We ran r²SCAN+rVV10 on InSn₂Sb (space group I-42d) and found that its G is 21 GPa and its Young's modulus is 54 GPa.

We ran r²SCAN+U+rVV10 on LiMoF₄ (space group P2₁/c) and found that its G is 26 GPa and its Young's modulus is 69 GPa.

When Cu₃TaO₄ (space group I23) is calculated with r²SCAN+U, the G is 19 GPa and the Young's modulus is 52 GPa.

When YRh4B4 (space group P42/n) is calculated with DFT (r2SCAN), the G is 78 GPa and the Young's modulus is 210 GPa.

We ran DFT (PBEsol) on CoIrSi₄ (space group I4₁/amd) and found that its G is 48 GPa and its Young's modulus is 134 GPa.

When V₃Cr₃GaGe (space group Ia-3) is calculated with DFT (r2SCAN), the G is 99 GPa and the Young's modulus is 229 GPa.

When Mg₄GeTe₅ (space group R-3m) is calculated with r²SCAN+rVV10, the G is 29 GPa and the Young's modulus is 74 GPa.

When BIT (space group Pc) is calculated with DFT (r2SCAN), the G is 53 GPa and the Young's modulus is 132 GPa.

When LiInSi (space group F-43m) is calculated with DFT (r2SCAN), the G is 47 GPa and the Young's modulus is 109 GPa.

When MgVSiO₄ (space group P4₁22) is calculated with r²SCAN+U, the G is 116 GPa and the Young's modulus is 292 GPa.

We ran r²SCAN+U on Nd2NiO4 (space group P42/ncm) and found that its G is 52 GPa and its Young's modulus is 140 GPa.

We ran r²SCAN+U on TiVO₃ (space group R3c) and found that its G is 83 GPa and its Young's modulus is 217 GPa.

We ran DFT (r2SCAN) on Sr₃ZnSi₂O₈ (space group C2/c) and found that its G is 51 GPa and its Young's modulus is 134 GPa.

When BaCaSi₄ (space group I-4m2) is calculated with DFT (r2SCAN), the G is 38 GPa and the Young's modulus is 93 GPa.

When K₈Ba₄Y₄Se₁₁SI₃Br (space group P2₁/m) is calculated with DFT (r2SCAN), the G is 17 GPa and the Young's modulus is 41 GPa.

We ran DFT (r2SCAN) on PaTa₂B₃O₁₂ (space group C2/c) and found that its G is 132 GPa and its Young's modulus is 339 GPa.

We ran r²SCAN+rVV10 on Ga₇AlSb₄As₄ (space group Pm) and found that its G is 40 GPa and its Young's modulus is 99 GPa.

We ran r²SCAN+rVV10 on CsTl₃Sn₄S₆ (space group P2₁) and found that its G is 7 GPa and its Young's modulus is 18 GPa.

We ran DFT (r2SCAN) on TiCrTc₂ (space group Fm-3m) and found that its G is 121 GPa and its Young's modulus is 315 GPa.

When Li2Zr2Rh2TlSb (space group P-4m2) is calculated with DFT (r2SCAN), the G is 63 GPa and the Young's modulus is 162 GPa.

When Lu₄As₃Se (space group Cmmm) is calculated with DFT (PBEsol), the G is 61 GPa and the Young's modulus is 149 GPa.

We ran DFT (r2SCAN) on TaAlC2 (space group I-42d) and found that its G is 74 GPa and its Young's modulus is 195 GPa.

We ran DFT (r2SCAN) on PtInTaO6 (space group P42nm) and found that its G is 88 GPa and its Young's modulus is 235 GPa.

When Ca₄CrRhV₂O₁₂ (space group P-1) is calculated with r²SCAN+U, the G is 98 GPa and the Young's modulus is 251 GPa.

When Cs₂AlBi₂ (space group Pnma) is calculated with r²SCAN+rVV10, the G is 8 GPa and the Young's modulus is 21 GPa.

We ran r²SCAN+rVV10 on Rb2TlP7 (space group Cc) and found that its G is 7 GPa and its Young's modulus is 17 GPa.

We ran DFT (r2SCAN) on NdZn2Ga2 (space group I4/mmm) and found that its G is 54 GPa and its Young's modulus is 133 GPa.

When K2In2BiSb (space group P4/nmm) is calculated with DFT (PBEsol), the G is 5 GPa and the Young's modulus is 15 GPa.

We ran DFT (r2SCAN) on V3W (space group Fm-3m) and found that its G is 54 GPa and its Young's modulus is 148 GPa.

When sulvanite-type copper vanadium telluride is calculated with r²SCAN+rVV10, the G is 22 GPa and the Young's modulus is 56 GPa.

We ran DFT (r2SCAN) on MgCoCrS₄ (space group Imma) and found that its G is 39 GPa and its Young's modulus is 103 GPa.

When HfVO₃ (space group R-3) is calculated with r²SCAN+U, the G is 72 GPa and the Young's modulus is 190 GPa.